Computed values

According to DFT (PBE), In6AlGaN8 in Pm has an energy of mixing from In3GaN4 and In3AlN4 in the Pm structure of 0.444 meV/atom.